formula; case; method; remark; result
Cl at a Σ = 11 (113)[1-10] symmetric tilt GB in body-centred cubic W; one solute atom per 1.00 nm²; DFT (PBEsol); only its sign in r2SCAN was checked against measurements; Rice-Wang ΔW_sep per solute, most favorable free-surface site on either side of the fracture (< 0 embrittling) -4.21 eV
Cu substituting for Ni at the coincidence interface of NiAl(110) with Ru(0001); one solute atom per 0.93 nm², matched at 8:15 surface cells, rotated by 30°, Ru strained by -0.2% and -2.2%; DFT (PBEsol); "the same calculation in r2SCAN missed its lab check; an idealized interface, with no sites tried inside the Ru; the conductor would break within itself first"; solute-induced change in the work of separation per solute atom in the Rice-Wang model, solute on the NiAl side after fracture (negative = embrittling) -0.02 eV
Zr at the Σ13 (431)[-111] symmetric tilt grain boundary in bcc Mo; one solute atom per 1.01 nm²; DFT (r2SCAN); only its sign was checked against measurements; "Rice-Wang ΔW_sep per solute, most favorable free-surface site on either side of the fracture (< 0 embrittling) -0.15 eV; ΔW_sep (solute at its lowest-energy fracture-surface site) -0.02 J/m^2"
Ru at the coincidence interface of Cu(111) with two sheets of 2H-MoS2; one solute atom per 1.04 nm², matched at 19:12 surface cells, rotated by 6.6°, MoS2 strained by -0.2% and -0.2%; rev-vdW-DF2; "the same calculation in r2SCAN missed its lab check; an idealized interface, with no sites tried inside the MoS2; includes a transfer of charge that parted faces wouldn't have"; solute-induced change in the work of separation per solute atom in the Rice-Wang model, solute on the MoS2 side after fracture (negative = embrittling) 3.19 eV
B_i at the tetragonal MoSi2(110)/N-terminated WC-type TaN(0001) coincidence-lattice interface; one solute atom per 0.71 nm², matched at 4:9 surface cells, rotated by 0.1°, TaN strained by 2.8% and 2.5%; RPBE; "the same calculation in r2SCAN missed its lab check; an idealized interface, with no sites tried inside the TaN; the fracture surfaces are metastable"; solute-induced change in the work of separation per solute atom in the Rice-Wang model, solute on the MoSi2 side after fracture (negative = embrittling) 0.40 eV
Mn on the Al site at the coincidence interface between NiAl(110) and Si-terminated 3C-SiC(111); one solute atom per 1.16 nm², matched at 10:14 surface cells, rotated by 10.9°, SiC strained by 1.4% and -0.6%; RPBE; "the same calculation in r2SCAN missed its lab check; an idealized interface, with no sites tried inside the SiC"; solute-induced change in the work of separation per solute atom in the Rice-Wang model, solute on the NiAl side after fracture (negative = embrittling) 0.14 eV
Zn substitution for Cu at the (112)[1-10] symmetric tilt GB in CuAl2 (θ phase); one solute atom per 0.83 nm²; DFT (r2SCAN); "not checked against measurements; the fracture surfaces are metastable"; "Rice-Wang change in work of separation per solute atom, solute left in its as-cleaved position (negative if embrittling) -0.24 eV; ΔW_sep per unit area, no solute redistribution after cleavage -0.05 J/m^2; E(solute at its as-cleaved free-surface site) − E(solute substituted in bulk CuAl2) -0.38 eV"
Mg at the Σ11 (332)[1-10] symmetric tilt grain boundary in fcc Cu; one solute atom per 1.20 nm²; DFT (PBEsol); only its sign in r2SCAN was checked against measurements; Rice-Wang change in work of separation per solute atom, solute left in its as-cleaved position (negative if embrittling) -0.23 eV
Mn substituting for W at the coincidence interface of tetragonal WSi2(110) with Si-terminated 3C-SiC(111); one solute atom per 0.71 nm², matched at 4:9 surface cells, rotated by 0.2°, SiC strained by -1.7% and -2.5%; DFT (r2SCAN); "this method missed its lab check; an idealized interface, with no sites tried inside the SiC; includes a transfer of charge that parted faces wouldn't have"; "solute-induced change in the work of separation per solute atom in the Rice-Wang model, solute on the SiC side after fracture (negative = embrittling) 1.10 eV; change in Griffith work of interfacial separation due to the solute, per unit area, solute on the SiC free surface after cleavage 0.25 J/m^2"
Al at the coincidence interface of Mo(110) with N-terminated WC-type TaN(0001); one solute atom per 1.05 nm², matched at 15:14 surface cells, rotated by 0.4°, TaN strained by 1.4% and -0.7%; DFT (PBEsol); "the same calculation in r2SCAN missed its lab check; an idealized interface, with no sites tried inside the TaN; the fracture surfaces are metastable"; solute-induced change in the work of separation per solute atom in the Rice-Wang model, solute on the TaN side after fracture (negative = embrittling) -1.35 eV
V at the coincidence interface of Cu(111) with Ta-terminated WC-type TaN(0001); one solute atom per 0.66 nm², matched at 4:3 surface cells, rotated by 30°, TaN strained by -0.6% and -0.6%; DFT (r2SCAN); "this method missed its lab check; an idealized interface, with no sites tried inside the TaN; the host has moments that may be an artifact; the conductor would break within itself first"; "ΔW_sep per solute atom (Rice-Wang), solute on the Cu fracture surface, negative for embrittlement 0.49 eV; ΔW_sep (solute on the Cu fracture surface) 0.12 J/m^2"
W atom occupying one Sc site at a Σ11 (113)/[1-10] symmetric tilt grain boundary in Cu3Au-type Al3Sc; one solute atom per 1.11 nm²; DFT (PBEsol); not checked against measurements; Rice-Wang ΔW_sep per solute, most favorable free-surface site on either side of the fracture (< 0 embrittling) 0.20 eV
Co at the coincidence interface of Rh(111) with N-terminated WC-type TaN(0001); one solute atom per 1.00 nm², matched at 16:13 surface cells, rotated by 13.9°, TaN strained by 1.5% and 1.5%; DFT (r2SCAN); "this method missed its lab check; an idealized interface, with no sites tried inside the TaN; the host has moments that may be an artifact; the fracture surfaces are metastable"; "solute-induced change in the work of separation per solute atom in the Rice-Wang model, solute on the TaN side after fracture (negative = embrittling) 0.15 eV; change in Griffith work of interfacial separation due to the solute, per unit area, solute on the TaN free surface after cleavage 0.02 J/m^2"
titanium segregated at the Cu(111)∥Al-terminated wz-AlN(0001) coincidence interface; one solute atom per 0.72 nm², matched at 13:9 surface cells, rotated by 13.9°, AlN strained by -2.2% and -2.2%; DFT (PBEsol); "the same calculation in r2SCAN missed its lab check; an idealized interface, with no sites tried inside the AlN; the conductor would break within itself first; includes a transfer of charge that parted faces wouldn't have"; solute-induced change in the work of separation per solute atom in the Rice-Wang model, solute on the AlN side after fracture (negative = embrittling) 1.83 eV
Ru substituting for Ni at the coincidence interface of NiAl(110) with two sheets of graphene; one solute atom per 1.04 nm², matched at 9:20 surface cells, rotated by 30°, graphene strained by 0.8% and -1.2%; rev-vdW-DF2; "the same calculation in r2SCAN missed its lab check; an idealized interface, with no sites tried inside the graphene"; solute-induced change in the work of separation per solute atom in the Rice-Wang model, solute on the NiAl side after fracture (negative = embrittling) 0.00 eV
interstitial B at the coincidence interface of C54 TiSi2(001) with N-terminated wurtzite AlN(000-1); one solute atom per 0.79 nm², matched at 4:9 surface cells, rotated by 0.1°, AlN strained by 2.5% and 1.9%, with a the shortest axis and c the longest; DFT (r2SCAN); "this method missed its lab check; an idealized interface, with no sites tried inside the AlN; the fracture surfaces are metastable; may not be fully relaxed; the conductor would break within itself first"; "solute-induced change in the work of separation per solute atom in the Rice-Wang model, solute on the TiSi2 side after fracture (negative = embrittling) 0.87 eV; change in Griffith work of interfacial separation due to the solute, per unit area, solute on the TiSi2 free surface after cleavage 0.18 J/m^2"
Zn at the coincidence interface of Rh(111) with Si-terminated 3C-SiC(111); one solute atom per 0.75 nm², matched at 4:3 surface cells, rotated by 30°, SiC strained by 0.7% and 0.7%; DFT (PBEsol); "the same calculation in r2SCAN missed its lab check; an idealized interface, with no sites tried inside the SiC; the conductor would break within itself first"; ΔW_sep per solute atom (Rice-Wang), solute on the Rh fracture surface, negative for embrittlement -0.50 eV
interstitial H at the B20 CoSi(001)/Ti-terminated TiN(111) interface; one solute atom per 1.15 nm², matched at 6:15 surface cells, rotated by 0°, TiN strained by 1.5% and -2.4%; DFT (PBEsol); "the same calculation in r2SCAN missed its lab check; an idealized interface, with no sites tried inside the TiN; the interface was relaxed in a higher electronic state; the conductor would break within itself first"; solute-induced change in the work of separation per solute atom in the Rice-Wang model, solute on the CoSi side after fracture (negative = embrittling) 0.08 eV
Ru_Si substitutional defect at the Σ5 (310)[001] symmetric tilt GB in CoSi2 (fluorite); one solute atom per 0.89 nm²; RPBE; "not checked against measurements; the host has moments that may be an artifact; the fracture surfaces are metastable"; Rice-Wang ΔW_sep per solute, most favorable free-surface site on either side of the fracture (< 0 embrittling) -0.90 eV
W_Ru substitution at the CSL Σ7 (321)[-111] symmetric tilt boundary in RuAl (CsCl structure); one solute atom per 1.00 nm²; DFT (PBEsol); not checked against measurements; Rice-Wang ΔW_sep per solute, most favorable free-surface site on either side of the fracture (< 0 embrittling) -0.24 eV
tungsten impurity at the CSL Σ3 (111)[1-10] symmetric tilt boundary in face-centred cubic iridium; one solute atom per 0.77 nm²; RPBE; only its sign in r2SCAN was checked against measurements; Rice-Wang ΔW_sep per solute, most favorable free-surface site on either side of the fracture (< 0 embrittling) -0.25 eV